PBE gives a sheet of Hf3Se5Te an ionization energy of 5.11 eV.